First-principles data

| compound | space group | case | theory | remark | result | lab value |
|---|---|---|---|---|---|---|
| GaAl₃As₃Sb | Cm, No. 8 | - | HSE06 | - | calculated direct band gap 1.706 eV | - |
| lithium zinc phosphide (LiZnP) | F4̄3m, No. 216 | at 12 GPa | PBEsol | - | calculated direct band gap 2.393 eV | - |
| delafossite CuInO₂ | R3̄m, No. 166 | - | r2SCAN+rVV10 | - | calculated direct band gap 1.201 eV | - |
| SeO2 | Ama2 | - | HSE12 | - | calculated direct band gap 5.951 eV | - |
| Al₃As₂Sb | Cmc2₁, No. 36 | cell parameters taken from Ga₃As₂Sb | LMBJ | - | calculated direct band gap 1.750 eV | - |
| barium lanthanum tantalum oxide (Ba₂LaTaO₆) | R3̄, No. 148 | +2.4% strain applied along the [11̄00] axis | ωB97X | doubtful: the cells may differ in a second way, such as a distortion that only some of them made, so their differences needn't come from the stated change | calculated direct band gap 10.29 eV | - |
| sodium gallium sulfide (NaGaS₂) | P3̄m1, No. 164 | - | LMBJ | - | calculated direct band gap 3.236 eV | - |
| HfSiO4 | I41/amd | +1% biaxial strain in the (001) plane | HSE06 | - | calculated direct band gap 7.438 eV | - |
| CsKPbF6 | P3m1 | -2% biaxial strain in the (0001) plane | PBEsol | - | calculated direct band gap 3.708 eV | - |
| Cd₃Zn₃S₂Te₄ | Cm, No. 8 | (001) plane strained biaxially by +1.5% | PBEsol | - | calculated direct band gap 0.154 eV | - |
| Hg3Zn3Se4Te2 | Cm | at 1 GPa | HSE06 | - | calculated direct band gap 0.822 eV | - |
| ordered Si₀.₂₅Ge₀.₇₅ | R3m, No. 160 | - | LDA | - | calculated direct band gap 0.403 eV | - |
| ordered Sc₀.₅Al₀.₅N | P3m1, No. 156 | (0001) plane strained biaxially by -1.6% | WC | - | calculated direct band gap 2.924 eV | - |
| GePbS4 | I-4 | - | HSE06 | - | calculated direct band gap 2.342 eV; mh* (harmonic average over directions) 0.690 m_e | - |
| ordered CdS₀.₅Se₀.₅ | I4₁/amd, No. 141 | (001) plane strained biaxially by +1.5% | HISS | - | calculated direct band gap 1.772 eV; strain energy 3.808 meV/atom; mean in-plane stress σ∥ (positive = tensile) 1.829 GPa | - |
| SnSi5C6 | P3m1 | -2.4% biaxial strain in the (0001) plane, other dimensions held | GFN1-xTB (tight binding) | - | calculated direct band gap 2.411 eV | - |
| Al₃NP₂ | C222, No. 21 | - | B3PW91 | - | calculated direct band gap 1.516 eV | - |
| AgIn₃As₂Se₂ | P4̄m2, No. 115 | - | HSE06 | - | calculated direct band gap 0.476 eV; mh* (harmonic average over directions) 0.122 m_e | - |
| Fr₂K₂OBr₂ | I4/mmm, No. 139 | cell parameters taken from Fr₂K₂OI₂ | PBE0-1/3 | - | calculated direct band gap 3.462 eV | - |
| Cs2SrMg2S4 | C2/m | -1.6% biaxial strain in the (001) plane | DD-PBE0 | - | calculated direct band gap 4.654 eV | - |
| Ga3Al2PAs4 | R3m | -2.4% uniaxial strain along [11-20] | PBEsol | - | calculated direct band gap 0.973 eV | - |
| lithium tantalum nitride (LiTaN₂) | I4̄2d, No. 122 | - | revTPSS | - | calculated direct band gap 2.522 eV | - |
| ordered AlP₀.₈Sb₀.₂ | R3m, No. 160 | under biaxial strain of +1% in the (0001) plane, other dimensions fixed | HSE06 | - | calculated direct band gap 1.362 eV | - |
| Zn₇Se₄S₂Te | Cm, No. 8 | shear strain of +5.4% between the [001] and [010] directions | HSE12s | - | calculated direct band gap 1.947 eV | - |
| zirconium sulfide (ZrS₃) | P2₁/m, No. 11 | +1.5% strain applied along the [010] axis | rVV10 | - | calculated direct band gap 1.318 eV | unstrained ZrS3 (ZrSe3 type, P21/m): smallest direct gap = 2.57 eV (single crystal, E perpendicular to b, optical absorption) |
| Rb2HgSe | Fm-3m | - | PBEsol | - | calculated direct band gap 2.017 eV | - |
| NaLaS2 | R-3m | - | WC | - | calculated direct band gap 2.860 eV | - |
| Hf3PtSe8 | P-3m1 | +1.6% biaxial strain in the (0001) plane | r2SCAN+D3(BJ) | - | calculated direct band gap 1.196 eV | - |
| Mg₂GeO₄ | Imma, No. 74 | at 8 GPa | SCAN0 | - | calculated direct band gap 6.181 eV | Mg2GeO4 (spinel, Fd-3m): optical gap = 5.1 eV (film, spectroscopic ellipsometry) |
| cesium rubidium indium chloride (CsRb₂InCl₆) | R3, No. 146 | - | B3PW91 | - | calculated direct band gap 5.578 eV | - |
| copper indium scandium oxide (Cu₂InScO₄) | C2/m, No. 12 | - | r2SCAN-L | - | calculated direct band gap 1.470 eV | - |
| Cd2Mg5O7 | R3m | - | HSE06 | - | calculated direct band gap 2.465 eV | - |